DFT results

Crystal; Symmetry; System; Method; Remark; Result
tetragonal Zr4IrPt(101); P4/mcc, No. 124; 4.2 Å thick film; GGA-PBEsol; -; surface energy 1.92 J/m²
trigonal HgGeS(11-20); P3m1, No. 156; 7.1 Å thick film; r²SCAN; -; "mean distance to the nearest neighbour 2.497 Å; distance between the film's outermost nuclei 5.748 Å; shortest distance between two atoms 2.288 Å"
trigonal BeSe; P-3m1, No. 164; -; r²SCAN+D3(BJ); -; "elastic constant C33 36.50 GPa; elastic constant C44 5.97 GPa; Poisson's ratio (Hill average) 0.256"
rhombohedral MnRuFeGa; R3m, No. 160; silicon at the gallium position, 1 of 8 replaced; PET-OMat-S (machine-learned potential); -; substitution energy -1.17 eV
Hf2WIrO8; Cmm2; (010) surface, 10.2 Å film; HISS; -; theoretical band gap 0.00 eV
triclinic Ti3Al7; P-1, No. 2; neutral vacant aluminum site (site 1 of 4), Al-rich limit, 30-atom supercell; OFR2; doubtful: it includes the strain energy of another functional's geometry; formation energy 1.82 eV
tetragonal MoPtPdNi; P4mm, No. 99; -; PET-OMat-S (machine-learned potential); without LO-TO splitting; highest zone-center phonon frequency 250 cm⁻¹
tetragonal RbIn4I5(110); I4/m, No. 87; 7.7 Å thick film; HSE; -; electron affinity 2.50 eV
monoclinic HfZn3Al2Ga; C2/m, No. 12; -; SevenNet-0 (machine-learned potential); -; formation energy -0.15 eV per atom
Mg2Rh5GaB2; P4/mbm; Al substituting for B, 1 in 8; r²SCAN; -; density of states within about 0.4 eV of the Fermi level 0.275 states/eV per atom
tetragonal BaGeAs2(110); I-42d, No. 122; 10.5 Å thick film; DFT-LDA; doubtful: it includes the strain energy of another functional's geometry; surface energy 0.54 J/m²
triclinic Rb6Zn3PTe5; P-1, No. 2; two dopants in close proximity; SevenNet-l3i5 (machine-learned potential); -; interaction energy of the pair (negative for attraction) -0.790 eV